Li3ClI2 in Imm2, No. 44
functional: DFT-PBEsol
bulk modulus B0: 19 GPa

Ag2Ir2Ca3SrN2 in Pmna, No. 53
functional: DFT-PBEsol
calculated energy gap: 0.0 eV

PbSrPBr in R3m, +1.5% uniaxial strain along [1-100], other dimensions held
functional: mBEEF
effective mass of electrons: 0.31 m_0

Nb2Co3NiSi4 in P-4m2
functional: DFT-PBEsol
softest optical mode frequency at q = 0 (negative if unstable): 106.7 cm⁻¹

COSe in R3m, No. 160
functional: HSE06+D3
calculated energy gap: 5.3 eV

CdZrO3 in Pnma, on the lattice of CaZrO3
functional: B3PW91
calculated energy gap: 4.4 eV

In2PAs in P-4m2
functional: PET-MAD-S 1.6 (machine-learned potential)
VRH shear modulus G: 26.55 GPa
aggregate Young's modulus Y (VRH): 69.44 GPa
total energy with respect to the P3m1 structure: -9.87 meV atom⁻¹
Voigt-Reuss-Hill Poisson ratio ν_VRH: 0.308
empirically predicted hardness HV: 4.009 GPa
speed of sound (longitudinal, polycrystalline): 4.308 km/s

Pt3MnY2Si4 in P-4m2, No. 115
functional: DFT-HSE06
C33: 239.8 GPa
C44: 73.13 GPa
Voigt-Reuss-Hill Poisson ratio ν_VRH: 0.315
speed of sound (longitudinal, polycrystalline): 5.267 km/s
transverse wave speed cT in a polycrystalline solid: 2.737 km/s
Debye temperature derived from elastic moduli: 357.8 K

GaCa2Se4 in P2_1/c, No. 14
functional: PET-OMat-S (machine-learned potential)
remark: without LO-TO splitting
ω_max(Γ): 271 cm⁻¹

Zr2Hf2CN3 in P3m1, No. 156, under 1.5 GPa
functional: DFT-r2SCAN
lattice constant a: 3.178 angstrom
unit-cell parameter c: 10.96 angstrom
ρ_calc: 10.29 g/cc
mean nearest-neighbour distance: 2.267 angstrom
shortest Zr–neighbor distance in the first coordination shell: 2.271 angstrom
longest Zr–X distance (X = first-shell neighbor): 2.342 angstrom

ordered TiSi1.25Ge0.75 in Cm, No. 8
functional: DFT-HSE06
DOS within ~0.4 eV of EF: 0.217 states/eV per atom

Al2Ti6O in Fm-3m, No. 225
functional: SevenNet-0 (machine-learned potential)
volume: 15 Å³/atom